FeIrAl2 (P4/mmm) | r2SCAN | reflectivity for light of wavelength 450 nm 42 % | reflectivity for light of wavelength 550 nm 47 % | reflectivity for light of wavelength 633 nm 53 % | reflectivity for light of wavelength 650 nm 53 %
Au<sub>6</sub>PdMg<sub>5</sub> (Immm) | r2SCAN | reflectivity for light of wavelength 450 nm 73 % | reflectivity for light of wavelength 550 nm 76 % | reflectivity for light of wavelength 633 nm 75 % | reflectivity for light of wavelength 650 nm 76 %
Ru<sub>2</sub>Sr<sub>2</sub>O<sub>7</sub> (Fd-3m) | r2SCAN | reflectivity for light of wavelength 450 nm 29 % | reflectivity for light of wavelength 550 nm 32 % | reflectivity for light of wavelength 633 nm 38 % | reflectivity for light of wavelength 650 nm 38 %
Sn<sub>2</sub>Al<sub>3</sub>PdY<sub>3</sub> (P-62m) | r2SCAN | reflectivity for light of wavelength 450 nm 52 % | reflectivity for light of wavelength 550 nm 48 % | reflectivity for light of wavelength 633 nm 50 % | reflectivity for light of wavelength 650 nm 51 %
Ga<sub>2</sub>ZnAg<sub>3</sub> (Pmmn) | r2SCAN | reflectivity for light of wavelength 450 nm 73 % | reflectivity for light of wavelength 550 nm 75 % | reflectivity for light of wavelength 633 nm 78 % | reflectivity for light of wavelength 650 nm 77 %
BaPtAuSb2 (P21/m) | r²SCAN+rVV10 | reflectivity for light of wavelength 450 nm 45 % | reflectivity for light of wavelength 550 nm 43 % | reflectivity for light of wavelength 633 nm 44 % | reflectivity for light of wavelength 650 nm 45 %
Mg2PdSi2 (C2/m) | r2SCAN | reflectivity for light of wavelength 450 nm 52 % | reflectivity for light of wavelength 550 nm 45 % | reflectivity for light of wavelength 633 nm 45 % | reflectivity for light of wavelength 650 nm 45 %
NbPd6Cu (P4/mmm) | r2SCAN | reflectivity for light of wavelength 450 nm 64 % | reflectivity for light of wavelength 550 nm 69 % | reflectivity for light of wavelength 633 nm 64 % | reflectivity for light of wavelength 650 nm 63 %
Bi<sub>9</sub>La<sub>2</sub>Ca (P4/mmm) | r²SCAN+rVV10 | reflectivity for light of wavelength 450 nm 65 % | reflectivity for light of wavelength 550 nm 69 % | reflectivity for light of wavelength 633 nm 73 % | reflectivity for light of wavelength 650 nm 73 %
WNb<sub>2</sub>Ta (Fm-3m) | r2SCAN | reflectivity for light of wavelength 450 nm 52 % | reflectivity for light of wavelength 550 nm 54 % | reflectivity for light of wavelength 633 nm 54 % | reflectivity for light of wavelength 650 nm 54 %
ZnAg<sub>2</sub>Ba (R3m) | r2SCAN | reflectivity for light of wavelength 450 nm 57 % | reflectivity for light of wavelength 550 nm 64 % | reflectivity for light of wavelength 633 nm 66 % | reflectivity for light of wavelength 650 nm 66 %
Mg<sub>2</sub>CaBaSi<sub>2</sub> (P-3m1) | r2SCAN | reflectivity for light of wavelength 450 nm 47 % | reflectivity for light of wavelength 550 nm 45 % | reflectivity for light of wavelength 633 nm 48 % | reflectivity for light of wavelength 650 nm 47 %